Simulation summary

| Formula | Case | Theory | Remark | Result |
|---|---|---|---|---|
| a-HfO$_2$ (6.7 OH/nm²) | reaction CoCp(CO)2 → Co(CO)2* + C5H5* (CoCp(CO)2 = dicarbonyl(cyclopentadienyl)cobalt), 1.19 nm² cell | ωB97M-V//r²SCAN+rVV10 | r2SCAN+rVV10 missed its lab check on barriers; a lower path may exist; one patch of a glass that a learned potential made; the saddle may be that of another motion | activation barrier relative to the adsorbed state 2.25 eV; transition-state energy referenced to the reactants at infinite separation 1.24 eV |
| clean Rh(111) | reaction HfCl4 → HfCl4* (between the inhibitors) at a full inhibitor layer of (dimethylamino)trimethylsilane (bound by SiMe3(NMe2) → SiC5H14N* + ½ H2; 2.0 per nm²), 0.99 nm² cell | optB88-vdW//r²SCAN+rVV10 | not checked against measurements; its electronic state is in doubt; r2SCAN+rVV10's magnetism here may be an artefact; the inhibitors move aside, over an unknown barrier | adsorbed-product state energy with respect to the isolated reactants -1.39 eV |
| bare Mo(110) versus GaN(0001), with OH on three in four of the top Ga atoms and H2O on the rest | initial uptake of MoCl5 with no inhibitor, precursor at 10 Pa | transition-state theory on rev-vdW-DF2//r²SCAN+rVV10 (no better than guessing on published processes) | this method missed its lab check on sticking probabilities; first steps on ideal surfaces, not a film's selectivity; the slab has a lower form; this approach missed its lab check on selectivity; uptake on GaN is rough; uptake on Mo(110) may be too high | log10 of the Mo(110)/GaN uptake rate ratio at 400 °C 3.2; log10 of the Mo(110)/GaN uptake rate ratio at 550 °C 3.9 |
| clean Mo(110) | reaction Ru(tmm)(CO)3 → Ru(tmm)(CO)2* + CO* (Ru(tmm)(CO)3 = tricarbonyl(trimethylenemethane)ruthenium) at a full inhibitor layer of bis(dimethylamino)dimethylsilane (bound by SiMe2(NMe2)2 → SiC6H17N2* + ½ H2; 2.0 per nm²), 1.54 nm² cell, gas at 10 Pa | transition-state theory on r²SCAN+rVV10 | not checked against measurements; from a constrained structure, not a true saddle; the inhibitors move aside, over an unknown barrier; the rate leaves out the wait in a deeper state, so may be far too fast; the top may be a constrained point on the way into the layer; with estimated vibrations | log10 of the net rate per site in s⁻¹ at 150 °C, ignoring competing reactions 1.0; log10 of the net rate per site in s⁻¹ at 250 °C, ignoring competing reactions 0.4; log10 of the net rate per site in s⁻¹ at 350 °C, ignoring competing reactions -0.1 |
| wurtzite CoO(0001) with 5.7 bridging OH per nm² (a model of cobalt's native oxide), carrying the product of RuCp2 → C10H9Ru* + H* (by C-H scission, and then H2O leaves to the gas, taking the surface's OH with it) | H2 adsorbed, 1.40 nm² cell | rev-vdW-DF2//r²SCAN+rVV10 | not checked against measurements; the precursor's own reaction is doubtful; this method nearly closes the oxide's gap | adsorption energy for molecular (undissociated) adsorption, negative if favorable -0.07 eV |
| a-SiO$_2$ (4.1 OH/nm²) | reaction O-H* + RuCpEt(CO)2 → O-RuEt(CO)2* + CpH (RuCpEt(CO)2 = dicarbonyl(cyclopentadienyl)(ethyl)ruthenium) at a full inhibitor layer of acetic acid (bound by AcOH + OH* → C2H3O2* + H2O; 3.4 per nm²), 1.45 nm² cell | r²SCAN+rVV10 | one patch of a glass that a learned potential made; the slab has a lower form | interatomic distance between the reacting hydrogen and carbon atoms at the transition state 1.39 Å; interatomic distance between the reacting ruthenium and oxygen atoms at the transition state 2.52 Å; interatomic distance between the reacting oxygen and hydrogen atoms at the transition state 1.26 Å; TS Ru–C distance (reacting, shortest of 5) 2.49 Å; d(Ru–C)_TS, longest of 5 reacting pairs 3.56 Å |
| disordered RuO$_2$ layer on Ru(0001), with 3.8 OH per nm² (a model of ruthenium's native oxide) | reaction Ru(EtCp)2 → C14H17Ru* + H* (by C-H scission; Ru(EtCp)2 = bis(ethylcyclopentadienyl)ruthenium) at a full inhibitor layer of acetic acid (bound by AcOH + OH* → C2H3O2* + H2O; 3.8 per nm²), 1.57 nm² cell | r²SCAN+rVV10 | not checked against measurements; an unconfirmed saddle; one patch of a glass that a learned potential made | transition-state energy referenced to the reactants at infinite separation 0.69 eV; activation barrier relative to the adsorbed state 1.88 eV; inhibitor-induced shift in transition-state energy (inhibited minus uninhibited surface, each at its best site) 1.11 eV |
| clean (100)-oriented TiN surface | reaction [C2H6N]* + Ru(acac)2(CO)2 → [C2H6N]Ru(acac)2(CO)* + CO (Ru(acac)2(CO)2 = bis(acetylacetonato)dicarbonylruthenium) at a full inhibitor layer of bis(dimethylamino)dimethylsilane (bound by SiMe2(NMe2)2 → SiC4H12N* + C2H6N*; 1.1 per nm²), 1.78 nm² cell, gas at 10 Pa | transition-state theory on optB88-vdW//r²SCAN+rVV10 | not checked against measurements; a structure isn't fully relaxed; from a constrained structure, not a true saddle; the true top may be higher; with estimated vibrations | log10 of the net rate per site in s⁻¹ at 150 °C, ignoring competing reactions -18.8; log10 of the net rate per site in s⁻¹ at 250 °C, ignoring competing reactions -16.2; log10 of the net rate per site in s⁻¹ at 350 °C, ignoring competing reactions -14.4 |
| a-Si$_3$N$_4$ with an areal density of 4.3 per nm² for NH$_2$ and 4.3 per nm² for NH | bis(ethylcyclopentadienyl)ruthenium adsorbed on a full inhibitor layer of (3-aminopropyl)triethoxysilane (bound by APTES → SiC9H22NO3* + H*; 1.7 per nm²), 1.16 nm² cell, gas at 10 Pa | transition-state theory on ωB97M-V//r²SCAN+rVV10 | not checked against measurements; one patch of a glass that a learned potential made; the reference layer relaxed to a lower form; the slab has a lower form; with estimated vibrations | log10(θ) at adsorption-desorption equilibrium for the intact molecule, 250 °C, reactions ignored -4.6 |
| a-Al$_2$O$_3$ (7.2 OH/nm²) | reaction O-H* + MoO2Cl2 → O-MoO2Cl* + HCl at a full inhibitor layer of octylphosphonic acid (bound by OctPO3H2 → OctPO3H2*; 4.5 per nm²), less one molecule per cell,, 1.11 nm² cell, gas at 10 Pa | transition-state theory on optB88-vdW//r²SCAN+rVV10 | not checked against measurements; from a constrained structure, not a true saddle; one patch of a glass that a learned potential made; the reference layer relaxed to a lower form; the slab has a lower form; the top may be a constrained point on the way into the layer; with estimated vibrations | log10 of the net rate per site in s⁻¹ at 250 °C, ignoring competing reactions -2.5; log10 of the net rate per site in s⁻¹ at 400 °C, ignoring competing reactions -2.0; log10 of the net rate per site in s⁻¹ at 550 °C, ignoring competing reactions -1.7 |
| H-terminated 4H-SiC(0001) (one H per surface Si atom) | reaction Si-H* + Hf(OtBu)4 → Si-Hf(OtBu)3* + tBuOH (Hf(OtBu)4 = tetrakis(tert-butoxo)hafnium), 1.56 nm² cell, gas at 10 Pa | transition-state theory on HSE06-D3(BJ)//r²SCAN+rVV10 | r2SCAN+rVV10 missed its lab check on sticking probabilities; from a constrained structure, not a true saddle; on the hexagonally stacked one of this polytype's two terraces; with estimated vibrations | log10 of the net rate per site in s⁻¹ at 150 °C, ignoring competing reactions -22.6; log10 of the net rate per site in s⁻¹ at 250 °C, ignoring competing reactions -19.5; log10 of the net rate per site in s⁻¹ at 350 °C, ignoring competing reactions -17.4; log10 of the net rate per site in s⁻¹ at 450 °C, ignoring competing reactions -15.8 |
| clean W(110) | reaction MoCp2H2 → C10H11Mo* + H* (by C-H scission; MoCp2H2 = bis(cyclopentadienyl)dihydridomolybdenum) at a full inhibitor layer of butanethiol (bound by BuSH → C4H9S* + ½ H2; 6.1 per nm²), less one molecule per cell,, 1.48 nm² cell, gas at 10 Pa | transition-state theory on r²SCAN+rVV10 | not checked against measurements; an unconfirmed saddle; the inhibitors move aside, over an unknown barrier; the reference layer relaxed to a lower form; with estimated vibrations | Arrhenius parameter E$_a$ for the rate constant from the adsorbed state at 250 °C 0.88 eV; log10 of the first-order pre-exponential factor for reaction of the adsorbed species in s⁻¹ at 250 °C 12.2; log k (base 10, k in s⁻¹) for the surface reaction from the adsorbed state at 250 °C 3.8; log10 of the backward rate constant (s⁻¹) at 250 °C 7.3; log10 γ (γ = reaction probability per collision) at 250 °C -8.9 |
| bare Mo(110) versus amorphous Ta2O5 with 4.7 OH per nm² | initial uptake of dicarbonyl(methylcyclopentadienyl)(nitrosyl)molybdenum with no inhibitor, precursor at 10 Pa | transition-state theory on optB88-vdW//r²SCAN+rVV10 (no better than guessing on published processes) | r2SCAN+rVV10 missed its lab check on sticking probabilities; first steps on ideal surfaces, not a film's selectivity; one patch of a glass that a learned potential made; the slab has a lower form; this approach missed its lab check on selectivity; uptake on Mo(110) may be too high; uptake on Ta2O5 may be too high | log10 of the Mo(110)/Ta$_2$O$_5$ uptake rate ratio at 250 °C 2.8; log10 of the Mo(110)/Ta$_2$O$_5$ uptake rate ratio at 350 °C 3.2 |
| bare Ru(0001) | reaction C8H17S* + H2O → OctSH + OH* at a full inhibitor layer of 1-octanethiol (bound by OctSH → C8H17S* + ½ H2; 5.7 per nm²), 1.57 nm² cell, gas at 10 Pa | transition-state theory on rev-vdW-DF2//r²SCAN+rVV10 | r2SCAN+rVV10 missed its lab check on layers' densities and losses | Arrhenius parameter E$_a$ for the rate constant from the adsorbed state at 250 °C 1.75 eV; log k (base 10, k in s⁻¹) for the surface reaction from the adsorbed state at 250 °C -4.6; log10 of the backward rate constant (s⁻¹) at 250 °C 12.7; Arrhenius activation energy for desorption of the gaseous product at 250 °C 0.88 eV; 250 °C desorption rate constant of the gaseous product, as log10(k/s⁻¹) 11.7; log10 γ (γ = reaction probability per collision) at 250 °C -20.3 |
| amorphous Si$_2$N$_2$O substrate exposing 1.7 NH$_2$, 3.4 OH and 3.4 NH sites per square nanometer | reaction O-[C3H9Si]* + Hf(NMe2)4 → O-Hf(NMe2)3* + [C3H9Si]NMe2 (Hf(NMe2)4 = tetrakis(dimethylamido)hafnium) at a full inhibitor layer of (dimethylamino)trimethylsilane (bound by SiMe3(NMe2) + H* → SiC3H9* + C2H7N; 2.5 per nm²), 1.18 nm² cell | r²SCAN+rVV10 | an unconfirmed saddle; one patch of a glass that a learned potential made; the slab has a lower form | interatomic distance between the reacting silicon and nitrogen atoms at the transition state 2.53 Å; interatomic distance between the reacting hafnium and oxygen atoms at the transition state 3.94 Å; interatomic distance between the reacting silicon and oxygen atoms at the transition state 1.77 Å; interatomic distance between the reacting hafnium and nitrogen atoms at the transition state 2.15 Å |
| clean (110)-oriented NiAl surface | reaction Ru(EtCp)2 → C14H17Ru* + H* (by C-H scission; Ru(EtCp)2 = bis(ethylcyclopentadienyl)ruthenium) at a full inhibitor layer of aniline (bound by aniline → C6H6N* + ½ H2; 4.3 per nm²), less one molecule per cell,, 0.92 nm² cell, gas at 10 Pa | transition-state theory on optB88-vdW//r²SCAN+rVV10 | not checked against measurements; assumes that the H is carried off; crowded by its periodic images; with estimated vibrations | log10 of the net rate per site in s⁻¹ at 150 °C, ignoring competing reactions -10.3; log10 of the net rate per site in s⁻¹ at 250 °C, ignoring competing reactions -8.4; log10 of the net rate per site in s⁻¹ at 350 °C, ignoring competing reactions -7.1 |